We ran DFT-LDA on TiGe (Pnma) (on the lattice of ZrGe) and found that its electronic density of states near the Fermi level (within about 0.2 eV) is 0.488 states/eV per atom. We ran DFT-LDA on CdSe (R3m) and found that its calculated minimum direct band gap is 0.413 eV. In experiments on CdSe (P63mc), the band gap is 1.7 eV (bulk).